First-principles data

DFT-r2SCAN run on Ti2FeIr2AuAl2 (space group P-4m2) finished: plasma frequency = 3.62 eV, rms Fermi velocity = 3.91 ×10⁵ m/s, resistivity times mean free path = 15.6 ×10⁻¹⁶ Ω m², lowest plasma frequency = 3.43 eV, highest plasma frequency = 3.96 eV, resistivity times mean free path along best axis = 13.5 ×10⁻¹⁶ Ω m²
r2SCAN+rVV10 run on C26H32B2N2P2 (space group P-1) finished: mean electron effective mass = 4.00 electron masses
DFT-r2SCAN run on LaTa2Co9 (space group R-3m) finished: computed band gap with spin-orbit coupling = 0.00 eV
DFT-r2SCAN run on FeRh2Ir (space group Cmmm) finished: mean Bader basin volume (Fe) = 10.1 Å³, mean Bader basin volume (Rh) = 14.3 Å³, mean Bader basin volume (Ir) = 15.6 Å³
DFT-r2SCAN run on LaMg₂Ge₂ (space group P4/mmm, tetragonal) finished: states at the Fermi level = 0.32 per eV per atom
DFT-r2SCAN run on Cu₂Fe₃Sn(PO₄)₆ (space group P1, triclinic), 119Sn nuclear gamma resonance (NGR) spectrum finished: isomer shift against CaSnO3 or SnO2 (Sn) = -0.22 mm/s, quadrupole splitting (Sn) = -0.26 mm/s, field gradient Vzz (Sn) = 2.79 ×10²¹ V/m², field gradient's asymmetry (Sn) = 0.90
DFT-r2SCAN run on Nb₁₂InGa₃ (space group Pmmm, orthorhombic) finished: unscreened plasma energy of free electrons = 3.25 eV, least unscreened plasma energy over polarisations = 3.18 eV, lowest plasmon = 19.30 eV, plasmonic quality −ε1/ε2 at 633 nm = 0.05, sunlight absorbed by an opaque piece = 37 %, daylight through a 10 nm film = 18 %
DFT-r2SCAN run on Zr₈Co₂Ru (space group C2/m, monoclinic) finished: electrons per atom (filled shells, Zr 4d) = 3.1, band centre from the Fermi level (filled shells, Zr 4d) = -1.91 eV, electrons per atom (filled shells, Co 3d) = 7.9, band centre from the Fermi level (filled shells, Co 3d) = -1.98 eV, electrons per atom (filled shells, Ru 4d) = 7.4, band centre from the Fermi level (filled shells, Ru 4d) = -2.61 eV
r2SCAN+rVV10 run on CsLiUP₂S₈ (space group R3̄c, rhombohedral) finished: energy above hull = 0.0 meV/atom, cohesive energy = 4.14 eV/atom, density = 3.57 g/cm³, formation energy with spin-orbit coupling = -1.050 eV/atom
DFT-r2SCAN run on MoNi₂Au (space group P4/mmm, tetragonal) finished: quadrupole coupling size (Ni) = 1.43 MHz, highest NQR line (Ni) = 0.717 MHz
DFT-r2SCAN run on K₂Ag₄Se₃ (space group C2/m, monoclinic) finished: elastic constant (C46) = -1.7 GPa
DFT-HSE06 run on Dy2O3 (space group P-3m1) (remark: 4f levels left out) finished: computed band gap = 5.8 eV [experiment: Dy2O3 (Ia-3): band gap 5.0 eV]